Computed values

| Crystal | Space group | System | Theory | Remark | Result |
|---|---|---|---|---|---|
| Ni5AsTe2 | - | sheet | DFT-PBEsol | - | workfunction 4.09 eV |
| InBi4Se7 | P-3m1, no. 164 | neutral Vac_Bi (site 2 of 2), supercell of 36 atoms | r²SCAN+D3(BJ) | doubtful: the average over energy may be far from the value at the Fermi level itself, and can even change the other way | N(E) within ~0.4 eV of EF 0.394 states/eV per atom |
| In2AlNAs2 | I-4m2, no. 119 | (100) surface, d_slab = 4.0 Å | optPBE-vdW | doubtful: it includes the strain energy of another functional's geometry | surface formation energy 0.59 J/m² |
| ScAuCuGa | F-43m | (110) surface, 8.9 Å film | DFT-r2SCAN | - | surface formation energy 1.21 J/m² |